| Crystal | System | Functional | Remark | Nuclear quadrupole coupling constant C_Q of ¹⁷O [MHz] | EFG asymmetry parameter η |
|---|---|---|---|---|---|
| a-InGaZnO4 (cooling rate 270 K/ps) | O atom (bonded to 2 In and 1 Zn; 2.80 Å from the defect) at an O vacancy (charge +2; the missing O was bonded to 3 In; nearest metals In at 2.3 Å, In at 2.5 Å, In at 2.7 Å, In at 3.2 Å and Ga at 3.5 Å) | r2SCAN meta-GGA | such values missed their lab check; a learned potential made the glass | 3.08 | 0.64 |